First-principles data

hafnon (hafnium(IV) silicate), substitutional tungsten on the hafnium site
functional: DD-RSH-CAM
minimum W–O interatomic distance in charge state -1: 2.10 Å
off-center displacement of W (charge state -1): 0.35 Å
minimum W–O interatomic distance in charge state -4: 2.11 Å
off-center displacement of W (charge state -4): 0.68 Å

disilicon dinitride oxide (Si₂ON₂) in Cmc2₁, substitutional tungsten on the silicon site
functional: HSE06
minimum W–O interatomic distance in charge state -4: 1.96 Å
off-center displacement of W (charge state -4): 0.75 Å